r²SCAN predicts that Hf2Ti2NbN5 (No. 166) (-1.2% biaxial strain in the (0001) plane) has a lattice parameter along the a axis of 3.079 angstrom, a unit cell dimension c of 38.32 angstrom, a D_calc of 9.750 g/cc, an average nearest-neighbor distance of 2.173 angstrom, a shortest N–neighbor distance in the first coordination shell of 2.123 angstrom and a maximum first-shell bond length around nitrogen of 2.242 angstrom.
r2SCAN+D3(BJ) predicts that TaWS4 (No. 187) has a lattice parameter along the a axis of 3.246 angstrom, a unit cell dimension c of 12.29 angstrom, a D_calc of 7.304 g/cc and an average nearest-neighbor distance of 2.435 angstrom.
HSE predicts that LaAlTeSe (No. 6) (-0.75% uniaxial strain along [010]) has a lattice parameter along the a axis of 4.383 angstrom, a b of 12.80 angstrom, a unit cell dimension c of 6.137 angstrom, a D_calc of 5.734 g/cc, an average nearest-neighbor distance of 2.728 angstrom and a shortest Se–neighbor distance in the first coordination shell of 2.473 angstrom.
GGA-PBEsol gives Ru3AlCo3 (No. 160) (remark: not the ground state) a lattice parameter along the a axis of 2.631 angstrom, a unit cell dimension c of 42.95 angstrom, a D_calc of 9.807 g/cc, an average nearest-neighbor distance of 2.518 angstrom, a shortest Al–neighbor distance in the first coordination shell of 2.607 angstrom and a maximum first-shell bond length around aluminum of 2.631 angstrom.
r²SCAN predicts that Ca7Bi3O2 (No. 139) (+0.8% biaxial strain in the (001) plane) has a lattice parameter along the a axis of 4.769 angstrom, a unit cell dimension c of 26.69 angstrom, a D_calc of 5.140 g/cc, an average nearest-neighbor distance of 2.698 angstrom, a shortest Bi–neighbor distance in the first coordination shell of 3.238 angstrom and a maximum first-shell bond length around bismuth of 3.453 angstrom.
r²SCAN predicts that Nb4W2Si3Ge (No. 38) has a lattice parameter along the a axis of 3.542 angstrom, a b of 9.355 angstrom, a unit cell dimension c of 9.352 angstrom, a D_calc of 9.603 g/cc and an average nearest-neighbor distance of 2.522 angstrom.
r²SCAN predicts that NbVO5 (Cc) (+1% uniaxial strain along [010]) has a lattice parameter along the a axis of 12.33 angstrom, a b of 4.828 angstrom, a unit cell dimension c of 5.486 angstrom, a D_calc of 4.705 g/cc, an average nearest-neighbor distance of 1.775 angstrom and a shortest O–neighbor distance in the first coordination shell of 1.630 angstrom.
r²SCAN predicts that Hf3Rh2PdAl3 (No. 189) (-2% biaxial strain in the (0001) plane) has a lattice parameter along the a axis of 6.987 angstrom, a unit cell dimension c of 3.556 angstrom, a D_calc of 10.26 g/cc, an average nearest-neighbor distance of 2.628 angstrom, a shortest Pd–neighbor distance in the first coordination shell of 2.525 angstrom and a maximum first-shell bond length around palladium of 2.525 angstrom.